Computed values

Within r²SCAN+rVV10, a neutral Fe monovacancy (VFe) in Fe4CoPd2Ni (No. 123) (32-atom cell) is found to have a density of states N(E) averaged over approximately E_F ± 0.4 eV of 0.673 states/eV per atom, a spin polarisation in the vicinity of the Fermi level of -62.85 %, a total spin magnetic moment of the cell of 58.23 μB and a maximum spin magnetic moment on a single atom of 3.223 μB.
Within HISS, WMo4Ni (No. 2) is found to have a density of states N(E) averaged over approximately E_F ± 0.4 eV of 0.576 states/eV per atom.
TaNbAu (P4/nmm) was studied in r²SCAN+SOC, where its density of states N(E) averaged over approximately E_F ± 0.4 eV equals 0.692 states/eV per atom.
Ba3Nb4O12 (No. 229) was studied in HSE06 hybrid DFT (remark: doubtful: the k-mesh, or the interpolation on it, may be too coarse), where its density of states N(E) averaged over approximately E_F ± 0.4 eV equals 0.153 states/eV per atom.
Within DFT (PBEsol), a neutral Te vacancy in In5Bi2Te (Fmm2) (32-atom cell) is found to have a density of states N(E) averaged over approximately E_F ± 0.4 eV of 0.476 states/eV per atom.
Within N12, a neutral Ba interstitial in BaGaAl (P3m1) (54-atom cell) is found to have a density of states N(E) averaged over approximately E_F ± 0.4 eV of 0.699 states/eV per atom.
Within vdW-DF2, Pb on the Ca site (PbCa) in CaCu3Se3 (No. 148) (1 in 4) is found to have a density of states N(E) averaged over approximately E_F ± 0.4 eV of 0.588 states/eV per atom.
Within r²SCAN+D3(BJ)-ATM, TaW6Al (No. 123) is found to have a density of states N(E) averaged over approximately E_F ± 0.4 eV of 0.659 states/eV per atom.
Ti3PtC2 (P63/mmc) was studied in r2SCAN meta-GGA, where its density of states N(E) averaged over approximately E_F ± 0.4 eV equals 0.517 states/eV per atom.
Sr4RuFe3O12 (No. 123) was studied in optPBE-vdW (remark: doubtful: the cells may be in different spin or electronic states, so their differences needn't come from the stated change), where its density of states N(E) averaged over approximately E_F ± 0.4 eV equals 0.478 states/eV per atom and its spin polarisation in the vicinity of the Fermi level equals 18.24 %.
Hf3Ir2Au3 (No. 189) was studied in r2SCAN meta-GGA (remark: doubtful), where its density of states N(E) averaged over approximately E_F ± 0.4 eV equals 0.453 states/eV per atom.
Bi on the Sb site (BiSb) in Sc3Hf2Sb3 (No. 193) (1 in 12) was studied in mBEEF, where its density of states N(E) averaged over approximately E_F ± 0.4 eV equals 0.618 states/eV per atom.
Within DFT (PBEsol), a neutral Ga-on-P antisite (GaP) in Ca4GaP (No. 123) (24-atom cell) is found to have a density of states N(E) averaged over approximately E_F ± 0.4 eV of 0.658 states/eV per atom.
A neutral Ir interstitial in La2Ir4Sn3Ge (P-4m2) (30-atom cell) was studied in HLE17, where its density of states N(E) averaged over approximately E_F ± 0.4 eV equals 0.799 states/eV per atom.
Within r²SCAN-L, neutral interstitial H (H_i) in ZrTi2VN4 (No. 22) (32-atom cell) is found to have a density of states N(E) averaged over approximately E_F ± 0.4 eV of 0.412 states/eV per atom, a spin polarisation in the vicinity of the Fermi level of 3.93 %, a total spin magnetic moment of the cell of 0.364 μB and a maximum spin magnetic moment on a single atom of 1.633 μB.
Ga on the Al site (GaAl) (6-fold site) in Ti6Al7 (No. 166) (1 in 28) was studied in DFT (PBEsol), where its density of states N(E) averaged over approximately E_F ± 0.4 eV equals 0.652 states/eV per atom.